In vacancy near the interface of Al$_{2}$O$_{3}$ on In-terminated InP(001), d = 0.2 Å from interface 1 on the InP side, upper InP (001) face with cation termination contacting Al$_{2}$O$_{3}$, 3×O + 2×P coordination
functional: TASK
remark: one site in one model; one charge is only metastable; includes a wider rearrangement of the stack; not converged with the cell's size; a charge may be bound only by the small cell; the same calculation in HSE06 missed its lab check
-1/-2 CTL relative to the InP VBM: -0.58 eV

an O vacancy near the interface of HfO2 on In-terminated InP(001), 1.2 Å into the amorphous HfO2 from interface 1, the upper cation-terminated (001) face of InP against HfO2, at a site bonded to 2 Hf + 1 In
functional: HISS
remark: one site in one model; a nearby site is lower; a lower state of another sort isn't counted; a lower structure may be missing; the same calculation in HSE06 missed its lab check
+2/0 CTL relative to the InP VBM: 1.30 eV